Calculated properties

| compound | symmetry | functional | remark | energy of formation [eV/atom] |
|---|---|---|---|---|
| SSe2Sn3Te3 | #156 | HSE06 hybrid DFT | doubtful: it includes the strain energy of another functional's geometry | -0.1 |
| TiIrAgGa | F-43m | WC | - | -0.4 |
| BiCdF6Rb | #149 | r2SCAN+D3(BJ)-ATM | doubtful: it includes the strain energy of another functional's geometry | -2.6 |
| AgMgSr | #129 | r2SCAN+SOC | - | -0.2 |
| Fe2Cu3 | I4/mmm | HSE06 hybrid DFT | - | 0.1 |
| BeBr2Cl2Cu2 | #42 | PET-OMat-S+D3(BJ) (machine-learned potential) | - | -0.9 |
| Ga5In3N8 | P3m1 | DFT (PBEsol) | - | -0.3 |
| SrCa2Ga3 | P4/mmm | WC | - | -0.4 |